DFT results

AM05 gives Ru on the Pt site (Ru(Pt)) in L12 Fe₃Pt [Pm3̄m] (1-in-8 replacement) (remark: doubtful) a net spin moment of the cell of 67.52 μB.
r²SCAN predicts that Mn₆Co₅Pt [Immm] has an energy of formation of -0.24 eV per atom.
PBEsol gives CuNb2Sb3 [P-4m2] a density of states within about 0.4 eV of the Fermi level of 0.577 states/eV per atom.
PET-OMAD-S (machine-learned potential) gives Cd on the Al site (Cd(Al)) in YRu₃AlSn [P6̄m2] (1-in-6 replacement) a substitution energy of 2.00 eV.
optB88-vdW gives a film, in (110) orientation, of BaGa₂Al₄ (thickness ≈ 9 Å, indices referred to the ordered cell, In substituted for the outermost Ga) a work function of 4.11 eV.
HSE06 gives the (010) surface of LuNi [Pnma] (8.0 Å film) a computed band gap of 0.00 eV.
PBEsol predicts that In₄GaP₃As₂(100) [Imm2] (film thickness 4.1 Å) has an electron affinity of 3.72 eV.
HSE06 predicts that Ir₃Co [P6̄m2] has a computed band gap of 0.00 eV.
MEAM (force field) gives Pt₅Ni₇ [C2/m] (remark: without LO-TO splitting) a top optical phonon of 252 cm⁻¹.
r²SCAN predicts that In on the Ga site (In(Ga)) in Be₂CuGaTe₄ [I4̄2m] (1-in-4 replacement) has a substitution energy of 0.11 eV.
r²SCAN gives a neutral vacancy on the Mg sublattice (V(Mg)) in LiMgCl₂Br [P2₁/m] (supercell size: 30 atoms, reference: pure elements) a defect formation energy of 7.50 eV.
HISS gives a neutral vacancy on the Te sublattice (V(Te)) (site 3 of 4) in MgCd₆S₃Te₄ [R3m] (simulation box of 42 atoms) a computed widest gap near the Fermi level of 1.025 eV and a computed gap between filled and empty levels of 1.025 eV.
HSE06 gives the (110) surface of Ru3Pt5 [P4/mmm] (7.7 Å film) (remark: doubtful) a density of states within about 0.2 eV of the Fermi level of 0.898 states/eV per atom.
HISS gives TaPd₂(010) [Immm] (film thickness 9.6 Å) (remark: doubtful: it includes the strain energy of another functional's geometry) a surface energy of 2.65 J/m².
PBEsol predicts that Zr2Co2Au [P4/mbm] has a density of states within about 0.2 eV of the Fermi level of 0.988 states/eV per atom.
PBEsol predicts that the (10-10) surface of Hf3RhPd2Al3 [P-62m] (18.6 Å film) has a density of states within about 0.2 eV of the Fermi level of 0.677 states/eV per atom.